Calculations on TaNbW2S8 (Cmmm) (+3% shear strain between [001] and [100]) with GFN1-xTB (tight binding) yield a DOS near E_F (about ±0.4 eV) of 0.644 states/eV per atom, an E_strain of 3.753 meV atom⁻¹ and a shear stress of 2.120 GPa.
When GaN (F-43m) is measured, the band gap is 3.28 eV (zincblende). Calculations on beta-GaN with r²SCAN yield a calculated lowest direct band-gap energy E_dir of 2.120 eV.
With SevenNet-0 (machine-learned potential), we obtain for MnSe (I-4m2) (under biaxial strain of -3.6% in the (110) plane) (remark: doubtful) a highest zone-center phonon frequency of the computed cell of 220.6 1/cm, an E_strain of 8.594 meV atom⁻¹ and a direction-averaged in-plane stress σ_ip (positive for tension) of -1.487 GPa.
Calculations on InGaNAs (Pm) (under biaxial strain of +1% in the (001) plane) with GGA-PBE yield a lattice parameter along the a axis of 6.661 angstrom, a b-axis lattice constant of 3.799 angstrom, a lattice parameter c of 12.76 angstrom, a calculated density of 5.719 g/cm^3, an avg. NN distance r_NN of 2.194 angstrom and a minimum first-shell coordination distance d_min of In of 2.186 angstrom.
Calculations on a 2D slab of SnGeBi4Se4Te4 with GGA-PBEsol yield an avg. NN distance r_NN of 2.897 angstrom, a thickness between the outermost atoms of 10.84 angstrom, a lattice parameter along the a axis of 4.204 angstrom, a b-axis lattice constant of 7.291 angstrom and a mean first-shell distance ⟨R⟩ for the Bi site of 2.980 angstrom.
Calculations on Ga4As3Bi (Pmm2) with r²SCAN yield a ΔE_f of -0.3 eV atom⁻¹.
Calculations on RuNiGe2 (P2_1) (at 4 gigapascals) with GGA-PBE yield a longest Ru–X distance (X = first-shell neighbor) of 3.017 angstrom and a (V − V_0)/V_0 of -2.378 %.
With PET-OMAD-S (machine-learned potential), we obtain for B7N6P (I-4m2) (+1.5% biaxial strain in the (001) plane) an E_strain of 5.672 meV atom⁻¹ and a direction-averaged in-plane stress σ_ip (positive for tension) of 9.095 GPa.
With GGA-PBEsol, we obtain for Cr2WMoN4 (P3m1) (under biaxial strain of -2.4% in the (0001) plane) (remark: doubtful) an ε_⊥ (normal to the (0001) plane) of 1.334 %.
With GW (G0W0 from PBE), we obtain for cubic perovskite RbPbCl3 (Pm-3m) a calculated band gap of 3.4 eV.
Calculations on Li2Pd (P6/mmm) with GGA-PBE yield a DOS near E_F (about ±0.2 eV) of 0.245 states/eV per atom and an average band velocity magnitude at E_F of 8.333 10⁵ m/s.
With PBE+D3(BJ), we obtain for NaBiS2 (R-3m) (-1.5% biaxial strain in the (0001) plane) an E_strain of 3.363 meV atom⁻¹ and a direction-averaged in-plane stress σ_ip (positive for tension) of -1.519 GPa.
With r²SCAN, we obtain for Pb3Mg3S2Se4 (P4mm) a calculated lowest direct band-gap energy E_dir of 1.351 eV.
With PW91, we obtain for Ag5CuSn2 (Pmm2) (uniaxial strain ∥ [010]: +1%) a DOS near E_F (about ±0.2 eV) of 0.283 states/eV per atom.
Calculations on SrCeO3 (P3m1) (under biaxial strain of +0.8% in the (0001) plane) with GGA-PBE yield a mean atomic volume of 16 Å3/atom.
With WC, we obtain for Cd2MoC2 (Imm2) a DOS near E_F (about ±0.2 eV) of 0.269 states/eV per atom.